| Compound | Space group | System | Method | Result |
|---|---|---|---|---|
| SrCd3O4 | Pm-3m | on the lattice of SrCa3O4 | DFT-PBEsol | electronic density of states near the Fermi level (within about 0.2 eV) 0.177 states/eV per atom |
| tetragonal RhMnCaP2 | I-4m2 | - | DFT (LDA) | electronic density of states near the Fermi level (within about 0.2 eV) 0.431 states/eV per atom |
| hexagonal molybdenum tetraboride | P6_3/mmc | - | DFT (LDA) | electronic density of states near the Fermi level (within about 0.2 eV) 0.128 states/eV per atom |
| Hf2BTe | R-3m | - | HSE12s | electronic density of states near the Fermi level (within about 0.2 eV) 0.339 states/eV per atom; mean magnitude of the group velocity on the Fermi surface 6.206 10⁵ m/s |